First-principles data

harmonic transition-state theory on r²SCAN+rVV10//rev-vdW-DF2 predicts that the reaction (CH3)2NNH2* → CH3N(CH2)NH2* + H* on Ru(0001) precovered with 2.0 CH2CHCHCH2 per nm² (1.02 nm² cell) (remark: the same calculation in rev-vdW-DF2 missed its lab check on clean surfaces' barriers; any barrier to entering the layer is left out; may be too fast, as any rise to the separated fragments isn't counted) has a log10 of the reaction probability per collision from the gas (300 °C, if the layer doesn't block it) of 0.0.